Calculated properties

FeClF₆ (P2₁)
functional: HSE06 hybrid DFT
theoretical smallest direct gap: 5.08 eV

Th₄GeAsS₂ (P2/m)
functional: r2SCAN+rVV10
Fermi-level DOS projected onto S 3p orbitals (per eV per S atom): 0.058

Ra4Cu2Sc2O9 (Fmmm)
functional: r2SCAN+U
principal component of the electric field gradient at the radium site: 29.5 ×10²¹ V/m²
η of the EFG at Ra: 0.82
principal component of the electric field gradient at the copper site: 7.19 ×10²¹ V/m²
η of the EFG at Cu: 0.59
modulus of the copper nuclear quadrupole coupling e²Qq/h: 38.2 MHz
highest nuclear quadrupole resonance frequency of copper: 20.2 MHz

RuIr6Zn (P4/mmm)
functional: r2SCAN meta-GGA
absorptive part of the interband relative permittivity at 3 eV: 18
absorptive part of the interband relative permittivity at 5 eV: 7.5